Simulation summary

monoclinic Sc₄SiGe₃ (space group Cm, no. 8) by rSCAN → mean density of states in a window of roughly ±0.4 eV centred on EF 0.481 states/eV per atom
cubic lanthanum oxide La₄O (space group Pm3̄m, no. 221) by r²SCAN → mean density of states in a window of roughly ±0.4 eV centred on EF 1.077 states/eV per atom
In2B5Sb7 (space group R3m) by optB88-vdW → mean density of states in a window of roughly ±0.4 eV centred on EF 0.204 states/eV per atom
triclinic WNb₄ intermetallic (space group P1̄, no. 2) by WC → mean density of states in a window of roughly ±0.4 eV centred on EF 1.152 states/eV per atom
tetragonal TiCrRu₂Ir₄ intermetallic (space group P4/mmm, no. 123) by revTPSS → mean density of states in a window of roughly ±0.4 eV centred on EF 0.839 states/eV per atom
rhombohedral SrCa₃Mg₆Ga₂ intermetallic (space group R3m, no. 160) by MS-PBEl → mean density of states in a window of roughly ±0.4 eV centred on EF 0.607 states/eV per atom
monoclinic lutetium scandium indium sulfide LuScIn₄S₈ (space group C2/m, no. 12), -2% biaxial strain in the (010) plane by r2SCAN+SOC → mean density of states in a window of roughly ±0.4 eV centred on EF 0.383 states/eV per atom, strain energy Es 4.137 meV/atom, average in-plane stress (σxx + σyy)/2 (tensile > 0) -1.347 GPa
tetragonal Ti₄Al₃Ag intermetallic (space group I4/mmm, no. 139) by HSE06 → mean density of states in a window of roughly ±0.4 eV centred on EF 0.677 states/eV per atom, ω_max(Γ) of the simulation cell 321.6 cm-1, formation energy referenced to the P4/mmm phases of TiAl and TiAg -11.85 meV/atom
tetragonal silver germanide Ag₈Ge (space group I4/mmm, no. 139) by r2SCAN+D3(BJ) → mean density of states in a window of roughly ±0.4 eV centred on EF 0.259 states/eV per atom
monoclinic TaB₂F₈ (space group C2/m, no. 12), on the lattice of VB2F8 by r2SCAN+D3(BJ) → mean density of states in a window of roughly ±0.4 eV centred on EF 0.503 states/eV per atom
trigonal TiSn₃S₆Te₂ (space group P3m1, no. 156) by rVV10 → mean density of states in a window of roughly ±0.4 eV centred on EF 0.335 states/eV per atom, polycrystalline shear modulus in the Voigt-Reuss-Hill approximation 16.59 GPa, Young's modulus (Voigt–Reuss–Hill average) 42.98 GPa, C11 90.98 GPa, C12 35.87 GPa, C13 16.21 GPa
trigonal In₇Sn₂ intermetallic (space group P3̄1m, no. 162) by r²SCAN → mean density of states in a window of roughly ±0.4 eV centred on EF 0.433 states/eV per atom